First-principles data

GGA-PBE gives ordered In₀.₂₅Ga₀.₇₅N (space group P-43m, No. 215) an energy of formation of -0.25 eV per atom. GGA-PBE gives ordered Ga₀.₂Al₀.₈Sb (space group R3m, No. 160) an energy of formation of -0.16 eV per atom. LDA predicts that ordered BaPbHfZr₀.₅Ti₀.₅O₆ (space group Fmmm, No. 69) (remark: doubtful: it includes the strain energy of another functional's geometry) has an energy of formation of -3.18 eV per atom. GGA-PBEsol predicts that Co₂Ni₃Cu (space group Cm, No. 8) (remark: doubtful: it includes the strain energy of another functional's geometry) has an energy of formation of 0.06 eV per atom.